Crystal  System  Theory  Remark  Quadrupole coupling C_Q of ¹⁷O [MHz]  Field-gradient asymmetry η
non-crystalline In–Ga–Zn oxide with [In]:[Ga]:[Zn] = 4:1:1  O atom (bonded to 3 In and 1 Ga; 3.28 Å from the defect) at an O vacancy holding one H (charge -1; as H on metal; the missing O was bonded to 2 In, 1 Ga and 1 Zn; nearest metals In at 1.7 Å, Ga at 1.8 Å, Zn at 2.3 Å, In at 2.5 Å and Zn at 3.8 Å)  r2SCAN  such values missed their lab check; a learned potential made the glass; metals trap two of the electrons, and in HSE06 such forms are almost never as stable as charge +1  2.69  0.27